{"formula": "BaPt4In6", "sg": "P-6m2", "xc": "r2SCAN", "length of lattice vector a [angstrom]": 7.865, "cell parameter along the c axis [angstrom]": 4.419}
{"formula": "Co3NiAs3S5", "sg": "R3", "xc": "r2SCAN", "length of lattice vector a [angstrom]": 7.851, "cell parameter along the c axis [angstrom]": 9.697}